Calculated properties

Formula & Symmetry & System & Functional & Remark & Result & measured \\
\hline
AgBaOH & P4/nmm & - & DFT-PBEsol & - & ΔEf -1.2 eV per atom & - \\
GaInCdSe2Te2 & C2 & at 4 GPa & DFT (r2SCAN) & - & V/N 28 Å3/atom & - \\
CaO & P6_3/mmc & ε_biax = +1.5% in the (0001) plane, all other strains zero & hybrid DFT (HSE06) & - & calculated Eg 4.7 eV & unstrained CaO (NaCl type, Fm-3m): band gap 7.0 eV (approximate value) \\
Sc4Ag4Al3In & Imm2 & - & OFR2 & - & electronic density of states near the Fermi level (within about 0.4 eV) 0.661 states/eV per atom & - \\
Al7P4Sb3 & R3m & - & vdW-DF-cx & doubtful: it includes the strain energy of another functional's geometry & ΔEf -0.3 eV per atom & - \\
Zn3PdRh2 & P4/mmm & at 12 GPa & DFT (r2SCAN) & - & unit-cell parameter a 2.945 Å; c-axis lattice parameter 8.806 Å; mass density 11.05 g/cm³; mean nearest-neighbor separation 2.536 Å; shortest Pd–neighbor distance in the first coordination shell 2.575 Å; maximum distance from Pd to its first-shell neighbors 2.575 Å & - \\
In3SbTe2 & Immm & at 1 GPa & DFT (r2SCAN) & - & unit-cell parameter a 4.344 Å; unit cell dimension b 6.107 Å; c-axis lattice parameter 13.03 Å; mass density 6.928 g/cm³; mean nearest-neighbor separation 3.028 Å; shortest In–neighbor distance in the first coordination shell 2.999 Å & - \\
Al4BAs3Sb2 & R3m & - & hybrid DFT (HSE06) & - & V/N 24 Å3/atom & - \\